First-principles data

RPBE predicts that Cl substituting for Si at the metastable form of the coincidence interface of Si-terminated NiSi2(111) with O-terminated α-quartz SiO2(0001) (one solute atom per 0.88 nm², matched at 7:4 surface cells, rotated by 19.1°, SiO2 strained by 2.4% and 2.4%) (remark: not checked against measurements; an idealized interface, with no sites tried inside the SiO2; the partner has distorted; the clean interface may be only metastable; the solute relaxes over 1 Å off that site) has a segregation energy at the most stable site, relative to a substitutional site in bulk NiSi2 (negative = favorable segregation) of -3.25 eV.

HSE06 on r²SCAN geometries gives an O atom (bonded to 1 Ga and 3 Zn; 3.74 Å from the defect) at interstitial H (charge +1; as a hydroxyl; nearest metals Ga at 2.3 Å, Zn at 2.5 Å, In at 2.6 Å, In at 2.9 Å and Ga at 2.9 Å) in In-Ga-Zn oxide (amorphous, 1:3:6 metal atomic ratio) (remark: such values missed their lab check; a learned potential made the glass; the sign means little, as η is near 1) a ¹⁷O quadrupole coupling C_Q (eQV_zz/h) of 2.08 MHz.

HSE06 gives As on Ga's site with added H near the interface of Al2O3 on As-terminated In0.5Ga0.5As(001) (8.3 Å into the In0.5Ga0.5As from interface 1, the upper As-terminated (001) face of In0.5Ga0.5As against Al2O3) (remark: one site in one model) a net magnetic moment (spin only) in charge state 0 of 1 μ_B and a Hirshfeld spin population of the most spin-polarized atom, As, charge state 0 of 0.18 μ_B.

r²SCAN-D4//ωB97X-D3(BJ) predicts that the gas-phase dissociation FeCpCl(CO)2 → FeCl(CO)2 + Cp (remark: not checked against measurements; a ground state's spin is unsure) has a bond dissociation energy (BDE) at 0 K of 3.07 eV.

r²SCAN+rVV10 gives the band of the O-H stretch of OH bonded to two Al (the lower in wavenumber of 2 such; one mode per cell) at the reacting site before the step O-H* + O-HfCl3* → (O)2HfCl2* + HCl (earlier: HfCl4 binds at O-H and loses Cl as HCl) on hydroxylated α-Al2O3(0001), with 15.3 bridging OH per nm² (1.4 nm² cell) a mean internuclear distance r of the bonds taking part in the stretch of 0.962 angstrom and a Cartesian interatomic force constant along the bond of 48.7 eV/Å².

PBE0-D3(BJ) on r²SCAN+rVV10 geometries gives the reaction Si-O + HCl → Si-Cl + H-O of one molecule with one Si-O bond in FSG (SiOF) with 7 at.% F (modeled as Si36F8O68) (at one 1.6 Å bond picked as typical, with the attacked Si bonded to 3 O and 1 F, and the leaving O to 2 Si at an angle of 136° to the bond) (remark: not checked against measurements; the glass is a bond-switching model) a pre-reaction complex (PRC) formation energy from the free gas molecule and the empty glass host of 0.93 eV.

BEEF-vdW on rescaled rev-vdW-DF2 geometries predicts that inward diffusion of B at the Si-terminated CoSi2(111) surface (2.0 B atoms/nm², from its most stable site on the surface to that up to 2.58 Å deep) (remark: not checked against measurements; the thin clean slab is slightly more stable with its upper planes slid) has an overall energy barrier without zero-point correction of 1.31 eV.

ωB97M-V//ωB97X-D3(BJ) predicts that the gas-phase dissociative ionization e⁻ + RuCpCl → RuCl + Cp⁺ + 2 e⁻ (remark: not checked against measurements; unsure, as CCSD(T) disagrees) has a minimum energy thermochemically required for the reaction at 0 K of 12.55 eV.

harmonic transition-state theory on RPBE//rev-vdW-DF2 predicts that the reaction cyclo[CH(CH2CH3)CH2CH2CH2CH2]* → cyclo[C(CH2CH3)CH2CH2CH2CH2]* + H* on Al-terminated RuAl(100) has a log10(k_rev/s⁻¹) at 300 °C, per site at unit coverages of 0.0 and a log10 of the reactive sticking probability at 300 °C of -22.6.

ωB97M-V//ωB97X-D3(BJ) predicts that gaseous SiF(NEt2) (name: (diethylamido)fluorosilicon) (remark: not checked against measurements) has an adiabatic ionisation potential (AIP) of 8.51 eV.

rev-vdW-DF2 gives Al substituting for one Co atom at a depth of 0.9 Å in Co/Si-terminated CoSi(100) (Al relaxes off the site) (remark: this method missed its lab check on pure metals; the clean slab may be magnetic) an E_f(Al_Co) vs. solid Al and FM bulk Co of 0.66 eV.

B2GP-PLYP-D3(BJ)//ωB97X-D3(BJ) predicts that gaseous GeI⁻ (triplet, anion of: iodogermylidyne radical) (remark: the singlet is spin-contaminated, so the true gap is probably about twice this) has an electronic energy of the singlet state with respect to the triplet state of 0.25 eV.

r²SCAN+rVV10 gives Ga replacing Mo (Ga_Mo) in 2H-MoS2 (remark: this charge state isn't settled) a nearest-neighbor Ga-S distance (charge state -1) of 2.43 angstrom and an off-center distance of the Ga dopant, charge state -1 of 0.04 angstrom.

LAK on r²SCAN geometries gives an O atom (bonded to 1 In, 1 Ga and 2 Zn at 1.91 to 2.14 Å) in In-Ga-Zn oxide (amorphous, 2:2:1 metal atomic ratio) (defect-free, quenched sample 1) (remark: such values missed their lab check; a learned potential made the glass) a ¹⁷O quadrupole coupling C_Q (eQV_zz/h) of 1.75 MHz.

ωB97M-V/C-PCM//B3LYP-D4 predicts that the aqueous reaction of water with the SiO2 model cluster Si(OH)3-OSi(OH)F2 that breaks the Si–O bond (3 further explicit waters, in pure water, associative path) (remark: this method missed its lab check) has a Gibbs free energy of the reactant complex relative to the separated reactants at 25 °C of 2.1 kJ/mol, a ΔGIM relative to the sum of the isolated reactants (adduct intermediate, T = 25 °C) of 76.1 kJ/mol and a ΔG(separated reactants → product complex) at 25 °C of 17.9 kJ/mol.

PBEsol on rescaled r²SCAN geometries predicts that the C-C pair (C off-centre on a vacant Ni site) in NiAl (space group Pm-3m) (CsCl type structure, 108-site supercell, 2.97 Å apart, on lattice sites 4.05 Å apart, sharing 2 host neighbours, each C beside 1 Ni and 4 Al) (remark: not checked against measurements; the lone C has another site of nearly the same energy; may include binding to the vacancy beside C) has a binding energy of the complex (positive if association is favoured) of 0.184 eV.

HSE06 on r²SCAN+rVV10 geometries gives monoclinic (P21/c) HfO2 (clamped to the polar phase's (111) plane at 0% biaxial strain, in its own lowest orientation) (remark: not checked against measurements; the monoclinic phase is strongly distorted) an energy relative to the polar o-phase (Pca2_1) film of 9.7 meV per formula unit.

ωB97X-D3(BJ) gives gaseous ClCO⁻ (singlet, in loosely held pieces, anion of: chloroformyl radical) an ω_1 (harmonic, 3 modes in ascending order) of 92 cm^-1, an ω_2 (harmonic, 3 modes in ascending order) of 183 cm^-1 and an ω_3 (harmonic, 3 modes in ascending order) of 2189 cm^-1.

r²SCAN ΔSCF on r²SCAN+rVV10 geometries gives a C atom (in C3H7Cl2Si; bonded to 3 H and C) of the adsorbed product of the step O-H* + Si(nPr)Cl3 → O-Si(nPr)Cl2* + HCl on α-cristobalite SiO2(101) with 4.9 single silanols per nm² (coverage 0.61 per nm²) (remark: not checked against measurements; the product may have lower forms) a core-level C 1s binding-energy shift (relative to C bonded to 3 H and C in gaseous Si(nPr)Cl3) of -0.64 eV, an initial-state part of the C 1s shift (relative to C bonded to 3 H and C in gaseous Si(nPr)Cl3) of 0.04 eV and a final-state (screening) part of the C 1s shift (relative to C bonded to 3 H and C in gaseous Si(nPr)Cl3) of -0.68 eV.

harmonic transition-state theory on r²SCAN+rVV10//rev-vdW-DF2 predicts that the reaction AlClI2* → AlI2* + Cl* on Al-terminated γ-TiAl(110) (remark: the same calculation in rev-vdW-DF2 missed its lab check on barriers; the slab's lower magnetic state isn't used) has a log10 k_fwd (s⁻¹) at 200 °C of 10.6, a log10 k_fwd (s⁻¹) at 300 °C of 11.0, a log10 k_fwd (s⁻¹) at 400 °C of 11.2, a log10(k_rev/s⁻¹) at 300 °C, per site at unit coverages of 11.7 and a log10 of the reactive sticking probability at 300 °C of 0.0.

r²SCAN gives the I2 stacking fault on (0001) in Hf (space group P63/mmc) (under 2% tensile biaxial strain in the plane) (remark: not checked against measurements) a fault energy per unit area of 372 mJ/m².

RPBE//rev-vdW-DF2 gives Cl adatom on Ni/Si-terminated NiSi(111) (remark: the same calculation in rev-vdW-DF2 missed its lab check) an adsorption energy, with more negative values meaning stronger binding of -3.45 eV and a ΔE_form (ref. HCl(g) and H2(g)) of -1.25 eV.

HSE06 on r²SCAN+rVV10 geometries predicts that a parallel bilayer of MoSe2 on WSe2 in AbA BcB stacking (sites lettered from the bottom, anions in capitals, strained to a common lattice, in an applied vertical field D/ε0, positive upward, atoms held fixed) (remark: not checked against measurements) has a calculated electronic band gap with a field of -2 V/nm applied of 1.534 eV, a calculated electronic band gap with a field of 0 V/nm applied of 1.712 eV and a calculated electronic band gap with a field of 2 V/nm applied of 1.826 eV.

HSE06 (relaxed in HSE06) gives N on O's site in amorphous In-Ga-Zn oxide (In:Ga:Zn = 1:1:2) (at an O site originally bonded to Ga at 1.86 Å, Ga at 1.88 Å, Zn at 1.99 Å) (remark: a learned potential made the glass; not checked against measurements, and a related check on crystals missed; one site in one model) an O-vacancy filling reaction energy vs. ½N2 (q_empty = 0, q_filled = -1, EF at CBM, favorable below zero) of -0.03 eV and an O-vacancy filling reaction energy vs. ½N2 (q_empty = +2, q_filled = -1, EF at CBM, favorable below zero) of -0.77 eV.